Calculated properties

Sr4Zr4O11 [Pm]; r2SCAN; Sr a-axis RMS displacement at 298 K: 0.088 Å; root-mean-square displacement of strontium atoms along b at 298 K: 0.091 Å; rms displacement of Sr along c at 298 K: 0.092 Å; Zr a-axis RMS displacement at 298 K: 0.058 Å; root-mean-square displacement of zirconium atoms along b at 298 K: 0.067 Å; rms displacement of Zr along c at 298 K: 0.060 Å